Within HSE06, Se substituting for S (site 5 of 6) in NaP₂SbS₆ (P2₁) (on 1 of 24 sublattice sites) (remark: doubtful: the cell isn't fully relaxed) is found to have a calculated largest energy gap near the Fermi level of 3.088 eV and a calculated electronic gap between occupied and empty levels of 3.088 eV.

Within r2SCAN, a neutral missing S atom (site 1 of 2) in Zr₂InS₄ (P2/m) (calculated in a cell of 28 atoms) is found to have an average outward displacement of the defect's nearest neighbors of 0.359 angstrom and a largest atomic shift in the host crystal of 0.386 angstrom.

Within PET-MAD-S 1.6 (machine-learned potential), InAl₅Sb₅As (Pm) is found to have a compression modulus of 52 GPa.

Within PBEsol+SOC, the CoNi₂ (0001) surface (P-3m1) (6.0 Å slab) is found to have a vacuum work function of 4.95 eV.